Computed values

cubic CaAuBi was studied in PBEsol + Boltzmann transport with electron-phonon scattering (remark: the same calculation in r2SCAN missed its lab check on Hall coefficients for a constant mean free path; without dispersion, so weakly bound layers or chains may lie too far apart), where its weak-field ordinary Hall coefficient at 295 K equals -42.3 ×10⁻¹⁰ m³/C and its 295 K carrier Hall mobility (phonon scattering only) equals 180 cm²/Vs.

The band of the bend of SiH bonded to three Si (mixed with the rock of BH2 bonded to Ge and Si; the lower in wavenumber of 2 such; one mode per cell) at the reacting site after the step BH3(g) + H* → BH2* + H2(g) (at a surface Ge atom next to Si) on H-covered Si(001)-2×1 (2.4 nm² cell) was studied in rev-vdW-DF2 (remark: the product may have lower forms), where its harmonic vibrational frequency equals 586 cm^-1.

An O atom (neighbours Zn at 1.91 Å (which has 4 O), Zn at 1.98 Å (3 O), In at 2.11 Å (6 O)) in amorphous indium gallium zinc oxide with an atomic ratio of In:Ga:Zn = 2:2:1 (quenched sample no. 3, free of defects, convolved with a 1 eV broadening function, energies calibrated on the observed peak of ZnO) was studied in LAK with a full core hole on r2SCAN geometries (remark: not checked against measurements; a learned potential made the glass), where its O K-edge absorption cross section at the 1st of 3 peaks equals 0.91 Mb, its O K-edge absorption cross section at the 2nd of 3 peaks equals 0.71 Mb and its absolute height of the 3rd of 3 oxygen K-edge absorption peaks equals 0.35 Mb.

Within r²SCAN, wurtzite AlN with Mg on 25% of the cation sites and Ta on 12.5% of the cation sites ((0001) film at -1% biaxial strain, one quasi-random Al30Mg12Ta6N48 cell) (remark: not checked against measurements) is found to have a stiffened longitudinal acoustic velocity along c of 8.13 km/s.

Within rev-vdW-DF2, Co/Si-terminated CoSi(100) with one Si atom 3.0 Å below the surface replaced by Ga is found to have a Ga z-coordinate relative to the top atoms of the clean slab (positive towards vacuum) of -2.96 angstrom, an off-centre displacement of the gallium atom of 0.03 angstrom, a minimum Ga–Co interatomic distance of 2.37 angstrom, a minimum Ga–Si interatomic distance of 2.71 angstrom, an AIM atomic charge q_Ga of 0.37 e and a maximum atomic displacement d$_{max}$ in the host of 0.11 angstrom.

Within ωB97M-V//PBE0-D3(BJ), the gas-phase reaction Bi(iPr)3 → BiH(iPr)2 + propene (remark: not checked against measurements) is found to have a reaction enthalpy at 298 K of 89.5 kJ mol⁻¹, a Δ$_r$G (298 K, 1 bar) of 35 kJ mol⁻¹, a Δ$_r$G (500 K, 1 bar) of -3 kJ mol⁻¹ and a Δ$_r$G (700 K, 1 bar) of -41 kJ mol⁻¹.

Within PBEsol ΔSCF on r2SCAN+rVV10 geometries, a surface Rh atom (bonded to 9 Rh, and to C and Mg of the adsorbate; 0.2 Å above the adsorbate-free surface's top heavy atom) beside intact adsorbed MgCp2 on bare Rh(111) (coverage 1.01 per nm²) (remark: its lab check passed, but had no case like this; partly dissociated, with a bond stretched by over 18%; at best metastable, as a reacted form is lower) is found to have a Rh 3d5/2 binding energy (referenced to the Fermi level, calibrated to one measured line) of 306.91 eV and a Rh 3d5/2 CLS relative to the substrate component of -0.31 eV.

Within r2SCAN with HSE06 band edges, Ca at the Si position in sinoite (disilicon dinitride oxide) (at the chemical-potential limit giving the lowest formation energy, Δμ(Ca) = -3.19 eV, Δμ(Si) = -1.6 eV (elemental references)) (remark: not converged with the cell's size; not checked against measurements) is found to have a formation energy E$_f$ of the defect with charge -2 for a Fermi level at the top of the valence band of 11.87 eV and an energy of defect formation with the Fermi level at the gap centre of 5.26 eV.

The reaction N-H* + Ru(cymene)(chd) → N-Ru(cymene)(chd·H)* (Ru(cymene)(chd) = (1,3-cyclohexadiene)(p-cymene)ruthenium) at a full inhibitor layer of acetic acid (bound by AcOH + NH2* → C2H3O2* + NH3; 4.3 per nm²), less one molecule per cell, on amorphous Si$_3$N$_4$ film surface with NH$_2$ and NH site densities of 4.3 and 4.3 nm⁻², respectively (1.16 nm² slab cell, gas phase at 10 Pa) was studied in transition-state theory on r2SCAN+rVV10 (remark: not checked against measurements; a spectator ligand has slipped on or left its metal; an unconfirmed saddle; its edge-sharing tetrahedra may be unusually reactive; one patch of a glass that a learned potential made; the product can fall back, so it assumes a further step that takes 1 s; the slab has a lower form; with estimated vibrations), where its log10(net TOF / s⁻¹) at 150 °C, without competing reactions equals -18.0, its log10(net TOF / s⁻¹) at 250 °C, without competing reactions equals -17.4 and its log10(net TOF / s⁻¹) at 350 °C, without competing reactions equals -17.0.

The reaction OH* + iPrOH → OiPr* + H2O (iPrOH = isopropanol) on amorphous HfO2 with 6.7 OH per nm² (1.19 nm² cell, gas at 10 Pa) was studied in transition-state theory on r2SCAN+rVV10 (remark: this method missed its lab check on sticking probabilities; one patch of a glass that a learned potential made), where its k$_B$ T² d ln k/dT for the reaction from the adsorbed state at 250 °C equals 0.44 eV, its log10 A (s⁻¹), reaction from the adsorbed state, 250 °C equals 12.8, its decadic logarithm of the rate coefficient in s⁻¹ for reaction out of the adsorbed state at 250 °C equals 8.5, its log10 of the rate constant of the reverse reaction in s⁻¹ at 250 °C equals 9.8 and its log10 of the reaction probability at 250 °C equals -0.4.

Within r2SCAN+rVV10 on rescaled PBEsol geometries, the (3 2 -1)-oriented surface of tantalum metal (Ta) (Im-3m) (off-cut from (110), not reconstructed) (remark: not checked against measurements; run without spin, though a magnetic state lies lower) is found to have a WF of 4.2 eV.

Within harmonic transition-state theory on rev-vdW-DF2, the reaction cyclo[CH(SiH)CHCHCHCH]* → (Cp)* + SiH* on Si-terminated TaSi$_2$(10-12) (remark: this method missed its lab check on barriers) is found to have a log₁₀ of the forward rate constant k$_f$ (s⁻¹) at 200 °C of 6.9, a log₁₀ of the forward rate constant k$_f$ (s⁻¹) at 300 °C of 8.3, a log₁₀ of the forward rate constant k$_f$ (s⁻¹) at 400 °C of 9.2 and a log10 of the reverse reaction rate per site in s⁻¹ at unit coverages and 300 °C of 8.0.

Within r2SCAN+rVV10, Re single atom on divacancy-defective freestanding h-BN monolayer (at the first-order saddle point of the penetration path) is found to have a vertical distance from the sheet midplane of 0.23 angstrom, a Bader effective charge of Re, positive for electron loss of 1.07 e, a Hirshfeld spin moment of Re of 2.37 μB, a total magnetic moment of 3 μB, a minimum Re–N separation of 1.96 angstrom and a minimum Re–B separation of 2.00 angstrom.

The etch step (*O)3Si(OCH3) + HF(g) + H2O(g) → (*O)3SiF + CH3OH(g) + H2O(g) (HF replacing OCH3, with H2O as the proton's relay) on α-cristobalite SiO$_2$ cut along the (101) plane and hydroxylated to 4.9 Q³ Si–OH groups per nm² (simulation cell of 1.63 nm²) was studied in r2SCAN+rVV10, where its zero-point energy correction to the barrier relative to the adsorbed reactant equals 0.00 eV, its zero-point energy correction to the TS energy with respect to the isolated reactants equals 0.19 eV, its zero-point energy correction to the co-adsorption energy of the two reactant molecules equals 0.19 eV and its zero-point vibrational energy (ZPVE) correction to the reaction energy, with reactants and products at infinite separation equals 0.06 eV.

A Zn atom (neighbours O at 1.97, 1.98 and 2.06 Å; H at 1.65 Å; nearest metal Ga at 2.93 Å; 1.65 Å from the defect) at interstitial H (charge -1; as H on metal; nearest metals Zn at 1.7 Å, Zn at 1.9 Å, Ga at 2.4 Å, Ga at 3.2 Å and Zn at 3.3 Å) in amorphous Ga-Zn oxide (Ga:Zn = 1:1) was studied in r2SCAN ΔSCF (remark: not checked against measurements; a learned potential made the glass; usually not the lowest form at this charge; without the cell's charged background, about 0.2 eV higher per unit of positive charge), where its Zn 2p binding energy relative to the average for zinc in the defect-free film equals 0.09 eV.

C on Sn's site in α-SnO (P4/nmm) (with the pure elements as reservoirs) was studied in HSE (remark: an unsure finite-size correction; not checked against measurements), where its energy of defect formation with the Fermi level at the gap centre equals 3.78 eV, its equilibrium charge state for a mid-gap Fermi level equals 0.00 e and its formation energy E$_f$ of the defect with charge 0 for a Fermi level at the top of the valence band equals 3.78 eV.